First-principles data

rhombohedral Rb₂Sn₂O₃ [R-3m] | a calculation of effective masses (r2SCAN on HSE06's structure, without spin-orbit coupling) | average effective mass of holes with the r²SCAN functional: 0.28 m0 | m*_DOS,e: 0.80 m0 | electron effective mass in the lightest direction: 0.42 m0 | m*_e along the heaviest axis: 0.64 m0 | energy separation to the next conduction band at the CBM: 0.00 eV | m*_DOS,h: 0.27 m0